Calculated properties

We ran DFT (r2SCAN) on the (10-10) facet of LiTl2TiCl6 (No. 148) (6.0 Å thick film) and found that its electron affinity is 4.13 eV.
We ran WC on MgLa2Si2 (No. 127) and found that its density of states within about 0.4 eV of the Fermi level is 0.458 states/eV per atom.